Simulation summary

At the ωB97M-V/C-PCM//B3LYP-D4 level, the wet-etch step in which H₃PO₄ in water breaks the Si-N bond of the SiCN cluster model SiF₃-N(CH₃)₂ (3 additional explicit water molecules, 1 M etchant, associative pathway, not the lowest path found) (remark: this method missed its lab check; ωB97M-V's Si-N barriers are far below those from measured etch rates) shows a Gibbs free energy of activation ΔG‡ at 25 °C for the greatest climb from the reactants or any previously reached minimum of 77.3 kJ mol⁻¹.